Calculated properties

rhombohedral SbP<sub>3</sub> in R3m
functional: HSE06+D3(BJ)
theoretical band gap: 0.00 eV

monoclinic CoPTe in P2<sub>1</sub>/c
functional: PET-OMat-S (machine-learned potential)
Voigt–Reuss–Hill shear modulus: 79.00 GPa
Young's modulus (Voigt–Reuss–Hill average): 193.0 GPa
isotropic Poisson ratio (VRH): 0.221
longitudinal sound velocity v<sub>l</sub> (polycrystalline): 5.622 km/s
v<sub>t</sub> (polycrystal): 3.363 km/s
Debye temperature Θ<sub>D</sub> from the average sound velocity: 428.9 K

L12 YTl<sub>3</sub>, (111) surface, film thickness 5.4 Å
functional: HSE06 hybrid DFT
theoretical band gap: 0.00 eV
experiment: bulk YTl3 (L1_2, Pm-3m): band gap 0 eV (a metal, no gap)

B2 PdAl in Pm-3m, Zr substituting for Pd, 1 in 16
functional: MS-PBEl
remark: doubtful: it includes the strain energy of another functional's geometry
substitutional energy: 2.39 eV

Ti2NbCo3 in Imma, neutral Ti-on-Nb antisite, 24-atom cell, from the pure elements
functional: DFT (PBEsol)
E<sub>form</sub>: -0.30 eV

Ga8Te3Se5 in P3m1
functional: MACE-MPA-0+D3(BJ) (machine-learned potential)
incompressibility: 34 GPa

trigonal ordered Cd<sub>0.5</sub>Zn<sub>0.5</sub>S<sub>0.875</sub>Se<sub>0.125</sub> in P3m1, point defect In<sub>Zn</sub> (site 3 of 4), substitution level 1/12
functional: DFT (PBEsol)
remark: doubtful: the moment doesn't fit the electron count, so bands are partly filled on this k-mesh
net spin magnetisation per cell: 0.786 μ_B
largest on-site spin moment: 0.168 μ_B

triclinic CsAg<sub>3</sub>F<sub>6</sub> in P1, point defect Hg<sub>Ag</sub> (site 1 of 3), substitution level 1/9
functional: vdW-DF-cx
remark: doubtful
net spin magnetisation per cell: 0.000 μ_B
largest on-site spin moment: 0.000 μ_B

tetragonal La<sub>2</sub>Ni<sub>3</sub>GaGe<sub>4</sub> in P-4m2
functional: r2SCAN meta-GGA
lattice parameter a: 4.200 Å
cell parameter along the c axis: 10.01 Å

LaRh2Pt3 in Cmmm
functional: SevenNet-0 (machine-learned potential)
incompressibility: 164 GPa

Al₃In₃SSeTe₄ in Cm
functional: rev-vdW-DF2
formation enthalpy: -0.42 eV per atom

tetragonal NiAu<sub>3</sub> in P4/mmm, (110) surface, film thickness 4.1 Å
functional: HSE03
theoretical band gap: 0.00 eV

orthorhombic Sr<sub>3</sub>AsBi in Pmmn, (100) surface, film thickness 4.8 Å
functional: r²SCAN+SOC
conduction band minimum below the vacuum level: 2.61 eV

monoclinic Co<sub>2</sub>PdSe<sub>4</sub> in C2/m
functional: HSE06 hybrid DFT
atomic volume: 17.7 Å³ per atom

Sb2AsS2 in C2/m, Mo substituting for Sb (3-fold site), 1 in 12
functional: r²SCAN+rVV10
remark: doubtful
largest on-site spin moment: 2.011 μ_B

trigonal W<sub>3</sub>SnS<sub>7</sub>Se in P3m1, point defect F<sub>i</sub> (q = 0), supercell size: 36 atoms
functional: r²SCAN+rVV10
electronic density of states near the Fermi level (within about 0.4 eV): 0.118 states/eV per atom

monoclinic Ca<sub>2</sub>AgGaN in P2<sub>1</sub>/m
functional: OFR2
electronic density of states near the Fermi level (within about 0.2 eV): 0.322 states/eV per atom

trigonal Hf<sub>3</sub>Zr<sub>3</sub>FeSe<sub>2</sub> in P31m
functional: r2SCAN meta-GGA
electronic density of states near the Fermi level (within about 0.4 eV): 0.628 states/eV per atom

TaMo7 in P4/mmm
functional: DFT (PBEsol)
electronic density of states near the Fermi level (within about 0.4 eV): 0.533 states/eV per atom

tetragonal Zr<sub>2</sub>Ti<sub>2</sub>CrN<sub>5</sub> in I4/mmm, (110) surface, film thickness 8.7 Å
functional: r2SCAN meta-GGA
electronic density of states near the Fermi level (within about 0.2 eV): 0.357 states/eV per atom
spin polarisation near the Fermi level: -7.51 %
largest on-site spin moment: 3.204 μ_B

rhombohedral AgTlO<sub>2</sub> in R-3m
functional: WC
electronic density of states near the Fermi level (within about 0.4 eV): 0.291 states/eV per atom

RuRhCr2P4 in Pm
functional: DFT (PBEsol)
remark: not the ground state
net magnetic moment μ: 0.20 μB per atom

hexagonal UHg<sub>2</sub> in P6/mmm, (10-10) surface, film thickness 17.6 Å
functional: HSE06 hybrid DFT
electronic density of states near the Fermi level (within about 0.2 eV): 0.451 states/eV per atom
spin polarisation near the Fermi level: -4.12 %
largest on-site spin moment: 2.809 μ_B

tetragonal Hf<sub>2</sub>Ta<sub>2</sub>NbC<sub>5</sub> in I4/mmm
functional: r2SCAN meta-GGA
lattice parameter a: 3.206 Å
cell parameter along the c axis: 22.62 Å
mass per unit volume: 12.45 g cm⁻³
average distance from each atom to its closest neighbor: 2.243 Å
smallest interatomic separation: 2.226 Å

triclinic ordered InGa<sub>0.5</sub>Al<sub>0.5</sub>O<sub>3</sub> in P1, point defect O<sub>i</sub> (q = 0), supercell size: 30 atoms
functional: r2SCAN meta-GGA
theoretical width of the largest electronic gap close to E<sub>F</sub>: 2.253 eV
theoretical occupied-unoccupied gap: 2.253 eV

tetragonal In<sub>5</sub>AlP<sub>4</sub>As<sub>2</sub> in P-4m2, point defect Sn<sub>In</sub> (next to 4 As), substitution level 1/20
functional: WC
remark: doubtful: it includes the strain energy of another functional's geometry
substitutional energy: 0.90 eV

cubic UGe<sub>3</sub> in Pm-3m, (111) surface, film thickness 9.6 Å
functional: mBEEF
remark: doubtful: it includes the strain energy of another functional's geometry
E<sub>surf</sub>: 1.34 J/m^2

SrAl, slab model of the (11-20) surface, approximately 9 Å thick, with Sn on the outermost Al sites
functional: r2SCAN meta-GGA
electronic density of states near the Fermi level (within about 0.2 eV): 0.485 states/eV per atom

orthorhombic ordered CdS<sub>0.5</sub>Te<sub>0.5</sub> in Pmc2<sub>1</sub>
functional: MS1
theoretical band gap: 0.96 eV

orthorhombic Na<sub>2</sub>NiFeF<sub>7</sub> in Imma, point defect In<sub>Ni</sub>, substitution level 1/4
functional: HSE06 hybrid DFT
remark: not the ground state
theoretical width of the largest electronic gap close to E<sub>F</sub>: 3.114 eV
theoretical occupied-unoccupied gap: 0.000 eV
net spin magnetisation per cell: 25 μ_B
largest on-site spin moment: 4.132 μ_B

Heusler VNi<sub>2</sub>Ga
functional: AM05
electronic density of states near the Fermi level (within about 0.4 eV): 1.072 states/eV per atom

NbSn2 in I4/mmm, (001) surface, 4.6 Å film
functional: r²SCAN+D3(BJ)-ATM
electronic density of states near the Fermi level (within about 0.2 eV): 0.964 states/eV per atom